Relaxed structures from a DFT study of Pt(CH3)3Cp adsorbed on Si-terminated PtSi(011) (axes b < a < c) precovered with 3.8 N(CH3)2 per nm²

They can include metastable forms and reference structures, such as a clean host or a free molecule. Learned potentials proposed many of the starting structures, and made any amorphous part.

A slab (C20H50N6Pt49Si48), relaxed in rev-vdW-DF2 with the first 48 atoms held:
173
Lattice="13.2958 0 0 -5.9615 11.8844 0 0 0 30" pbc="T T F"
Si 6.135 1.099 6
Si 12.101 1.52 6
Si 1.321 4.07 6
Si 7.286 4.491 6
Si -3.494 7.041 6
Si 2.472 7.462 6
Si 4.988 10.012 6
Si -2.342 10.433 6
Pt 3.877 0.831 6.859
Pt 8.06 2.352 6.859
Pt -0.938 3.802 6.859
Pt 3.245 5.323 6.859
Pt 7.544 6.773 6.859
Pt -1.569 8.294 6.859
Pt 2.729 9.744 6.859
Pt 6.912 11.265 6.859
Pt 10.164 0.376 7.21
Pt 1.167 1.826 7.21
Pt 5.35 3.347 7.21
Pt 9.648 4.797 7.21
Pt 0.535 6.318 7.21
Pt 4.834 7.768 7.21
Pt -4.279 9.289 7.21
Pt 0.019 10.739 7.21
Si 7.906 0.108 8.069
Si 10.422 2.658 8.069
Si 3.091 3.079 8.069
Si 5.607 5.629 8.069
Si -1.723 6.051 8.069
Si 0.793 8.601 8.069
Si 6.758 9.022 8.069
Si -4.021 11.572 8.069
Si 4.608 0.151 9.099
Si 7.124 2.701 9.099
Si -0.206 3.122 9.099
Si 2.31 5.672 9.099
Si 8.275 6.093 9.099
Si -2.505 8.643 9.099
Si 3.461 9.065 9.099
Si 5.977 11.615 9.099
Pt 0.567 0.984 9.958
Pt 4.866 2.433 9.958
Pt 9.049 3.955 9.958
Pt 0.051 5.405 9.958
Pt 4.234 6.926 9.958
Pt 8.533 8.376 9.958
Pt -0.58 9.897 9.958
Pt 3.719 11.347 9.958
Pt 6.943 0.461 10.247
Pt 6.358 4.927 10.244
Pt 11.182 1.957 10.264
Pt 2.124 3.45 10.273
Pt -2.686 6.411 10.29
Pt 1.556 7.9 10.271
Pt 5.791 9.386 10.267
Pt -3.276 10.871 10.293
Si 2.854 1.301 11.064
Si 8.946 1.623 11.083
Si -1.959 4.265 11.09
Si 4.125 4.62 11.111
Si 6.501 7.239 11.085
Si -0.692 7.595 11.072
Si 1.706 10.211 11.113
Si 7.778 10.558 11.098
Si -0.463 1.212 12.289
Si 5.512 1.627 12.28
Si 8.062 4.175 12.296
Si 0.713 4.589 12.284
Si 3.233 7.145 12.284
Si 9.189 7.578 12.302
Si -1.616 10.114 12.286
Si 4.368 10.549 12.291
Pt 1.53 2.386 13.043
Pt 5.72 3.926 13.027
Pt 0.885 6.88 13.034
Pt 0.367 11.305 13.023
Pt 10.505 0.971 13.098
Pt 7.813 1.869 13.14
Pt 10.029 5.366 13.132
Pt 7.244 6.348 13.147
Pt 5.204 8.35 13.084
Pt -3.96 9.876 13.136
Pt 3.566 0.419 13.156
Pt -1.236 3.399 13.178
Pt 3.026 4.851 13.218
Pt -1.798 7.846 13.168
Pt 2.427 9.32 13.206
Pt 6.669 10.829 13.182
Si 3.767 2.699 14.146
Si 9.792 3.118 14.122
Si 4.967 6.09 14.104
Si 7.433 8.68 14.135
Si 0.171 9.021 14.13
Si 2.634 11.607 14.127
Si 1.311 0.198 14.159
Si -0.99 5.727 14.16
H 4.629 0.498 15.719
H 0.397 2.431 15.682
H 8.011 4.685 15.706
H 1.409 5.837 15.697
N 4.061 2.523 15.844
N 9.42 3.12 15.815
H -3.738 7.715 15.76
N 7.556 8.369 15.834
N -0.015 9.141 15.842
H -2.097 9.424 15.764
N 1.087 0.445 15.855
N -0.677 5.588 15.855
H 10.701 1.495 16.196
H 2.037 8.877 16.236
H 5.542 8.883 16.183
H 3.523 4.508 16.307
H 10.582 5.371 16.317
H -4.189 10.403 16.319
C 4.713 1.352 16.407
C 8.327 3.884 16.391
C 0.647 1.69 16.456
C 0.643 5.637 16.459
C 8.718 7.773 16.466
C -1.281 9.411 16.5
H 5.792 1.531 16.594
H 7.448 3.241 16.591
C 9.871 2.04 16.67
C 4.066 3.662 16.748
C 6.37 8.351 16.673
C 1.135 9.293 16.712
C -1.739 5.369 16.819
H 8.494 6.749 16.819
C -4.583 11.29 16.826
H 9.058 1.314 16.878
H 6.032 7.314 16.884
H 5.095 3.999 16.984
H 0.883 4.68 16.961
H -1.264 10.389 17.018
H 1.334 10.355 16.957
H -0.25 1.527 17.085
H 1.442 2.115 17.099
H 3.804 10.841 17.09
H 0.689 6.44 17.219
H -1.619 4.399 17.34
H 9.034 8.366 17.348
H -1.505 8.632 17.256
H 4.243 1.079 17.371
H 8.639 4.338 17.352
H -5.488 10.995 17.39
H 10.216 2.443 17.642
H -1.731 6.169 17.584
H 6.579 8.845 17.639
H -3.826 11.646 17.552
H 3.573 3.389 17.701
H 0.957 8.757 17.664
C 4.197 10.622 18.082
H 7.359 0.452 18.334
H 11.6 0.413 18.425
H 3.145 8.704 18.642
C 5.17 11.383 18.78
C 3.84 9.497 18.904
C 7.269 0.061 19.358
H 0.676 11.044 19.354
H 9.05 2.199 19.76
H 6.799 0.827 19.99
C 5.43 10.742 20.041
Pt 3.201 11.456 20.045
C 4.608 9.579 20.102
C 9.241 1.556 20.631
H 6.141 11.069 20.795
H 4.557 8.883 20.936
H 10.247 1.759 21.026
H 8.499 1.779 21.409
H 1.824 10.084 21.817
C 2.241 11.1 21.843
H 1.428 11.816 22.02
H 2.975 11.179 22.658
